Na2Li6PtO6 [R-3] / DFT (r2SCAN) / energy above the convex hull: 21 meV per atom / cohesive energy of the solid: 3.99 eV per atom / crystal density: 4.62 g cm⁻³ / formation energy per atom including spin-orbit coupling: -1.710 eV per atom
CsRbNaAs [P-3m1] / r²SCAN+rVV10 / average Cs Bader charge: 0.60 e / average Rb Bader charge: 0.66 e / average Na Bader charge: 0.75 e / average As Bader charge: -2.02 e
YRhIn5 [P4/mmm] / DFT (r2SCAN) / mean Y Bader volume: 16.9 Å^3 / mean Rh Bader volume: 21.4 Å^3 / mean In Bader volume: 24.3 Å^3
ordered W0.5Mo0.5C [Imm2] / DFT (r2SCAN) / mean W Bader volume: 11.4 Å^3 / mean Mo Bader volume: 11.2 Å^3 / mean C Bader volume: 9.5 Å^3
BaMgAg [Pnma] / DFT (r2SCAN) / zz component of the Ba electric-field-gradient tensor in its principal axis system: 4.81 ×10²¹ V/m² / barium electric field gradient (EFG) asymmetry parameter: 0.55 / Ba quadrupolar coupling constant CQ (absolute value): 27.4 MHz / highest nuclear quadrupole resonance frequency of barium: 14.4 MHz / zz component of the Mg electric-field-gradient tensor in its principal axis system: -0.28 ×10²¹ V/m² / magnesium electric field gradient (EFG) asymmetry parameter: 0.44
SiO2 (silicon(IV) oxide) [I-42d] / DFT (r2SCAN) / average Si Bader charge: 3.37 e / average O Bader charge: -1.68 e
V4C2AsS [P-6m2] / DFT (r2SCAN) / reflection dip wavelength λ_dip: 410 nm / dip reflectivity R_dip: 38 %
Rb2TlScBr6 [R-3] / r²SCAN+rVV10 shifted to the HSE06 gap / direct absorption edge (α = 1 μm⁻¹): 4.01 eV / calculated absorption onset relative to the band gap: 0.02 eV / direct absorption edge (α = 10 μm⁻¹): 4.16 eV / direct optical absorption coefficient α at λ = 589 nm: 0.00 per μm / maximum theoretical PV efficiency for a 0.5-micrometer-thick absorber (direct absorption only): 0.0 %
Rb2AgEuCl6 [Fm-3m] / r²SCAN+rVV10 / Ag atomic magnetic moment μ(Ag): -0.14 Bohr magnetons / Eu atomic magnetic moment μ(Eu): 6.27 Bohr magnetons / Cl atomic magnetic moment μ(Cl): -0.04 Bohr magnetons
CoRh2Te6 [C2/m] / r²SCAN+rVV10 / ε″ (interband, 0.5 eV): 38 / ε″ (interband, 0.75 eV): 26 / ε″ (interband, 1 eV): 22 / ε″ (interband, 1.25 eV): 21 / ε″ (interband, 1.5 eV): 20 / ε″ (interband, 2 eV): 20
Y3Au4Ga7 [C2/m] / DFT (r2SCAN) / K0: 100 GPa
Ge2AsS2 [C2/m] / r²SCAN+rVV10 / ε″ (interband, 3 eV): 9.7 / ε″ (interband, 5 eV): 12
Lu2Te3 (lutetium sesquitelluride) [Fddd] / r²SCAN shifted to the HSE06 gap+SOC / calculated absorption onset relative to the band gap: 1.11 eV / direct absorption edge (α = 10 μm⁻¹): 2.27 eV / direct optical absorption coefficient α at λ = 589 nm: 3.2 per μm / maximum theoretical PV efficiency for a 0.5-micrometer-thick absorber (direct absorption only): 7.9 %
LaYCo [P21/m] / DFT (r2SCAN) / 5d-projected local density of states at the Fermi level per eV per lanthanum atom: 1.07 / 4f-projected local density of states at the Fermi level per eV per lanthanum atom: 0.12 / 4d-projected local density of states at the Fermi level per eV per yttrium atom: 0.93 / 3d-projected local density of states at the Fermi level per eV per cobalt atom: 0.59
Ni2Mn3Fe(PO4)6 [P1] / r²SCAN+U / effective mass of holes in a direction inclined at 6° to [1−1−1]: 1.5 m₀ / effective mass of holes in a direction inclined at 5° to [1−11]: 5.0 m₀ / effective mass of holes in a direction inclined at 2° to [11−1]: 26 m₀
LaMnRuC2 [I-4m2] / DFT (r2SCAN) / product of resistivity and electron mean free path along the least favourable axis: 26.1 ×10⁻¹⁶ Ω m² / spin polarization of the current: 6 %